[HSE] monoclinic PbGeSi16C2 in Cm, No. 8 (remark: doubtful: it includes the strain energy of another functional's geometry): E_form = 0.3 eV/atom